Simulation summary

Q: What does LAK on r²SCAN geometries give for the 18 In atoms in amorphous In-Ga-Zn oxide (In:Ga:Zn = 1:2:1) (defect-free, quenched sample 1) (remark: such values missed their lab check, which had only other elements; a learned potential made the glass)?
A: The all-site mean magnitude of C_Q (e²qQ/h) for ¹¹⁵In is 193 MHz, the average absolute ¹¹⁵In NQCC (C_Q) across the 10 sites bonded to 5 O atoms is 214 MHz and the average absolute ¹¹⁵In NQCC (C_Q) across the 8 sites bonded to 6 O atoms is 167 MHz.

Task: estimate the DFT-r2SCAN result for the 36 In atoms in amorphous oxide of In and Ga in the atomic ratio 1:1 (defect-free, melt-quenched sample 3) (remark: such values missed their lab check, which had only other elements; a learned potential made the glass).
Answer: all-site mean magnitude of C_Q (e²qQ/h) for ¹¹⁵In 212 MHz, average absolute ¹¹⁵In NQCC (C_Q) across the 15 sites bonded to 5 O atoms 259 MHz and average absolute ¹¹⁵In NQCC (C_Q) across the 21 sites bonded to 6 O atoms 179 MHz

Q: What does DFT-r2SCAN give for the 24 In atoms in amorphous InGaZnO4 (cooled at 3 K/ps) (defect-free, quenched sample 1) (remark: such values missed their lab check, which had only other elements; a learned potential made the glass)?
A: The all-site mean magnitude of C_Q (e²qQ/h) for ¹¹⁵In is 206 MHz, the average absolute ¹¹⁵In NQCC (C_Q) across the 11 sites bonded to 5 O atoms is 235 MHz and the average absolute ¹¹⁵In NQCC (C_Q) across the 12 sites bonded to 6 O atoms is 180 MHz.

Q: What does LAK on r²SCAN geometries give for the 72 In atoms in amorphous In2O3 (defect-free, melt-quenched sample 1) (remark: such values missed their lab check, which had only other elements; a learned potential made the glass)?
A: The all-site mean magnitude of C_Q (e²qQ/h) for ¹¹⁵In is 197 MHz, the average absolute ¹¹⁵In NQCC (C_Q) across the 35 sites bonded to 5 O atoms is 212 MHz and the average absolute ¹¹⁵In NQCC (C_Q) across the 35 sites bonded to 6 O atoms is 183 MHz.

Q: What does LAK on r²SCAN geometries give for the 48 In atoms in amorphous In-Ga-Zn oxide (In:Ga:Zn = 4:1:1) (defect-free, quenched sample 2) (remark: such values missed their lab check, which had only other elements; a learned potential made the glass)?
A: The all-site mean magnitude of C_Q (e²qQ/h) for ¹¹⁵In is 193 MHz, the average absolute ¹¹⁵In NQCC (C_Q) across the 24 sites bonded to 5 O atoms is 198 MHz and the average absolute ¹¹⁵In NQCC (C_Q) across the 23 sites bonded to 6 O atoms is 190 MHz.

Task: estimate the HSE06 on r²SCAN geometries result for the 12 In atoms in amorphous multicomponent oxide with In, Ga and Zn cations in a mole ratio of 1:3:2 (defect-free, melt-quenched sample 4) (remark: such values missed their lab check, which had only other elements; a learned potential made the glass).
Answer: all-site mean magnitude of C_Q (e²qQ/h) for ¹¹⁵In 212 MHz, average absolute ¹¹⁵In NQCC (C_Q) across the 7 sites bonded to 5 O atoms 210 MHz and average absolute ¹¹⁵In NQCC (C_Q) across the 5 sites bonded to 6 O atoms 215 MHz

Task: estimate the HSE06 on r²SCAN geometries result for the 36 In atoms in amorphous multicomponent oxide with In, Ga and Zn cations in a mole ratio of 3:2:1 (defect-free, melt-quenched sample 2) (remark: such values missed their lab check, which had only other elements; a learned potential made the glass).
Answer: all-site mean magnitude of C_Q (e²qQ/h) for ¹¹⁵In 224 MHz, average absolute ¹¹⁵In NQCC (C_Q) across the 16 sites bonded to 5 O atoms 222 MHz and average absolute ¹¹⁵In NQCC (C_Q) across the 18 sites bonded to 6 O atoms 217 MHz

Task: estimate the DFT-r2SCAN result for an amorphous multicomponent oxide with In, Ga and Zn cations in a mole ratio of 3:1:1 (free of defects) (remark: such values missed their lab check, which had only other elements; a learned potential made the glass).
Answer: site-averaged absolute QCC (C_Q) of In-115, mean across 4 quenched structures 199 MHz, minimum over 4 quenched structures of the average absolute quadrupolar coupling C_Q for ¹¹⁵In 186 MHz, upper end of the range of mean ¹¹⁵In C_Q magnitudes across 4 quenched samples 207 MHz and scatter (1σ) of the mean size of the quadrupole coupling C_Q of ¹¹⁵In (over 4 quenched samples) 10 MHz

Q: What does DFT-r2SCAN give for the 12 In atoms in amorphous oxide of In and Zn in the atomic ratio 1:5 (defect-free, melt-quenched sample 1) (remark: such values missed their lab check, which had only other elements; a learned potential made the glass)?
A: The all-site mean magnitude of C_Q (e²qQ/h) for ¹¹⁵In is 193 MHz, the average absolute ¹¹⁵In NQCC (C_Q) across the 8 sites bonded to 5 O atoms is 206 MHz and the average absolute ¹¹⁵In NQCC (C_Q) across the 4 sites bonded to 6 O atoms is 166 MHz.

Task: estimate the LAK on r²SCAN geometries result for the 28 In atoms in amorphous multicomponent oxide with In, Ga and Zn cations in a mole ratio of 2:1:2 (defect-free, melt-quenched sample 2) (remark: such values missed their lab check, which had only other elements; a learned potential made the glass).
Answer: all-site mean magnitude of C_Q (e²qQ/h) for ¹¹⁵In 201 MHz, average absolute ¹¹⁵In NQCC (C_Q) across the 9 sites bonded to 5 O atoms 189 MHz and average absolute ¹¹⁵In NQCC (C_Q) across the 17 sites bonded to 6 O atoms 199 MHz

Q: What does LAK on r²SCAN geometries give for the 32 In atoms in amorphous multicomponent oxide with In, Ga and Zn cations in a mole ratio of 4:2:3 (defect-free, melt-quenched sample 4) (remark: such values missed their lab check, which had only other elements; a learned potential made the glass)?
A: The all-site mean magnitude of C_Q (e²qQ/h) for ¹¹⁵In is 207 MHz, the average absolute ¹¹⁵In NQCC (C_Q) across the 14 sites bonded to 5 O atoms is 221 MHz and the average absolute ¹¹⁵In NQCC (C_Q) across the 17 sites bonded to 6 O atoms is 197 MHz.

Q: What does HSE06 on r²SCAN geometries give for the 28 In atoms in amorphous multicomponent oxide with In, Ga and Zn cations in a mole ratio of 2:2:1 (defect-free, melt-quenched sample 4) (remark: such values missed their lab check, which had only other elements; a learned potential made the glass)?
A: The all-site mean magnitude of C_Q (e²qQ/h) for ¹¹⁵In is 241 MHz, the average absolute ¹¹⁵In NQCC (C_Q) across the 14 sites bonded to 5 O atoms is 234 MHz and the average absolute ¹¹⁵In NQCC (C_Q) across the 12 sites bonded to 6 O atoms is 239 MHz.